Computed values

gaseous HfCp2Cl2, name: dichlorobis(cyclopentadienyl)hafnium
functional: ωB97M-V//ωB97X-D3(BJ)
remark: not checked against measurements
VIE: 8.74 eV
adiabatic IE: 8.43 eV
EA_v: 0.13 eV
electron affinity E(optimized neutral) − E(optimized anion): 0.59 eV
E(neutral) − E(anion) at the anion's equilibrium geometry: 0.90 eV

gaseous Zn(iBu), name: isobutylzinc
functional: PBE0-D3(BJ)//ωB97X-D3(BJ)
remark: not checked against measurements
VIE: 6.89 eV
adiabatic IE: 6.73 eV
EA_v: 0.59 eV
electron affinity E(optimized neutral) − E(optimized anion): 0.71 eV
E(neutral) − E(anion) at the anion's equilibrium geometry: 0.78 eV

gaseous NbOCl3, name: trichlorooxoniobium
functional: PBE0-D3(BJ)//ωB97X-D3(BJ)
remark: not checked against measurements
VIE: 11.72 eV
adiabatic IE: 11.43 eV
EA_v: 1.63 eV
electron affinity E(optimized neutral) − E(optimized anion): 2.16 eV
E(neutral) − E(anion) at the anion's equilibrium geometry: 2.65 eV

gaseous C4H2, name: butadiyne
functional: B2GP-PLYP-D3(BJ)//ωB97X-D3(BJ)
VIE: 10.22 eV
adiabatic IE: 10.04 eV

gaseous SI2, name: sulfur diiodide
functional: r²SCAN-D4//ωB97X-D3(BJ)
remark: not checked against measurements
VIE: 8.41 eV
EA_v: 1.48 eV
electron affinity E(optimized neutral) − E(optimized anion): 2.38 eV
E(neutral) − E(anion) at the anion's equilibrium geometry: 2.94 eV

gaseous SnH3F, name: fluorotrihydridotin
functional: r²SCAN-D4//ωB97X-D3(BJ)
remark: not checked against measurements
VIE: 11.49 eV
adiabatic ionization energy (AIE) including structural rearrangement of the cation: 9.13 eV
electron affinity E(optimized neutral) − E(optimized anion): 0.34 eV
E(neutral) − E(anion) at the anion's equilibrium geometry: 1.89 eV

gaseous Ta(NtBu)(OH)3, name: (tert-butylimido)trihydroxotantalum
functional: B2GP-PLYP-D3(BJ)//ωB97X-D3(BJ)
remark: not checked against measurements
VIE: 9.14 eV
adiabatic IE: 8.22 eV

gaseous Si(CH2Ph)F3, name: (benzyl)trifluorosilane
functional: B2GP-PLYP-D3(BJ)//ωB97X-D3(BJ)
remark: not checked against measurements
VIE: 9.12 eV
adiabatic IE: 8.84 eV

gaseous Rh(allyl)(CO), name: (allyl)(carbonyl)rhodium
functional: r²SCAN-D4//ωB97X-D3(BJ)
remark: not checked against measurements
VIE: 7.64 eV
adiabatic IE: 7.53 eV
EA_v: 0.76 eV
electron affinity E(optimized neutral) − E(optimized anion): 1.03 eV
E(neutral) − E(anion) at the anion's equilibrium geometry: 1.20 eV

gaseous SBr2, name: sulfur dibromide
functional: r²SCAN-D4//ωB97X-D3(BJ)
remark: not checked against measurements
VIE: 8.94 eV
EA_v: 1.03 eV
electron affinity E(optimized neutral) − E(optimized anion): 2.46 eV
E(neutral) − E(anion) at the anion's equilibrium geometry: 3.44 eV

gaseous ZrEtCl2, name: dichloro(ethyl)zirconium
functional: ωB97M-V//ωB97X-D3(BJ)
remark: not checked against measurements
VIE: 6.90 eV
adiabatic IE: 6.78 eV
EA_v: 0.51 eV

gaseous Te(SiMe3)Cl, name: chloro(trimethylsilyl)tellurium
functional: PBE0-D3(BJ)//ωB97X-D3(BJ)
remark: not checked against measurements
VIE: 8.04 eV
adiabatic IE: 7.82 eV
EA_v: 0.67 eV
electron affinity E(optimized neutral) − E(optimized anion): 1.74 eV
E(neutral) − E(anion) at the anion's equilibrium geometry: 2.81 eV

gaseous Ir(CO)(NH3), name: ammine(carbonyl)iridium
functional: r²SCAN-D4//ωB97X-D3(BJ)
remark: not checked against measurements
VIE: 7.59 eV
adiabatic IE: 7.60 eV

gaseous Ir(NMe2)2, name: bis(dimethylamido)iridium
functional: r²SCAN-D4//ωB97X-D3(BJ)
remark: not checked against measurements
VIE: 7.12 eV
EA_v: 0.86 eV
electron affinity E(optimized neutral) − E(optimized anion): 0.96 eV
E(neutral) − E(anion) at the anion's equilibrium geometry: 0.91 eV

gaseous HOI, name: hypoiodous acid
functional: ωB97M-V//ωB97X-D3(BJ)
remark: not checked against measurements
VIE: 9.75 eV
adiabatic IE: 9.66 eV
EA_v: 0.56 eV
electron affinity E(optimized neutral) − E(optimized anion): 1.61 eV

gaseous SiCl2(OMe), name: dichloro(methoxo)silicon
functional: B2GP-PLYP-D3(BJ)//ωB97X-D3(BJ)
remark: not checked against measurements
VIE: 8.59 eV
adiabatic IE: 7.20 eV
EA_v: 1.33 eV
electron affinity E(optimized neutral) − E(optimized anion): 2.48 eV
E(neutral) − E(anion) at the anion's equilibrium geometry: 3.42 eV

gaseous BF(OH2), name: aquafluoroboron
functional: r²SCAN-D4//ωB97X-D3(BJ)
remark: not checked against measurements; the neutral has a lower form
VIE: 9.97 eV
adiabatic IE: 7.58 eV
AEA (anion consists of loosely bound fragments): 2.75 eV

gaseous tBuI, name: tert-butyl iodide
functional: B2GP-PLYP-D3(BJ)//ωB97X-D3(BJ)
VIE: 8.94 eV
adiabatic IE: 8.77 eV

gaseous V(SH)4, name: tetrakis(sulfanyl)vanadium
functional: PBE0-D3(BJ)//ωB97X-D3(BJ)
remark: not checked against measurements
VIE: 8.56 eV
adiabatic IE: 8.26 eV
EA_v: 2.43 eV
electron affinity E(optimized neutral) − E(optimized anion): 2.93 eV
E(neutral) − E(anion) at the anion's equilibrium geometry: 3.32 eV

gaseous MgH(OMe), name: hydrido(methoxo)magnesium
functional: PBE0-D3(BJ)//ωB97X-D3(BJ)
remark: not checked against measurements
VIE: 9.43 eV
adiabatic IE: 8.98 eV
electron affinity E(optimized neutral) − E(optimized anion): 0.33 eV
E(neutral) − E(anion) at the anion's equilibrium geometry: 0.87 eV

gaseous SiMe2(NH2), name: amidodimethylsilicon
functional: ωB97M-V//ωB97X-D3(BJ)
remark: not checked against measurements
VIE: 6.68 eV
adiabatic IE: 5.54 eV
EA_v: 0.15 eV
electron affinity E(optimized neutral) − E(optimized anion): 0.83 eV
E(neutral) − E(anion) at the anion's equilibrium geometry: 1.54 eV

gaseous ReO3F, name: fluorotrioxorhenium
functional: B2GP-PLYP-D3(BJ)//ωB97X-D3(BJ)
remark: not checked against measurements; spin-contaminated
VIE: 13.02 eV

gaseous Ge(OMe)2, name: dimethoxogermanium
functional: ωB97M-V//ωB97X-D3(BJ)
remark: not checked against measurements
VIE: 9.72 eV
adiabatic ionization energy (AIE) including structural rearrangement of the cation: 8.87 eV
electron affinity E(optimized neutral) − E(optimized anion): 0.20 eV
E(neutral) − E(anion) at the anion's equilibrium geometry: 0.72 eV

gaseous TeH(OEt), name: ethoxohydridotellurium
functional: PBE0-D3(BJ)//ωB97X-D3(BJ)
remark: not checked against measurements
VIE: 8.47 eV
adiabatic IE: 8.13 eV
electron affinity E(optimized neutral) − E(optimized anion): 0.83 eV
E(neutral) − E(anion) at the anion's equilibrium geometry: 1.75 eV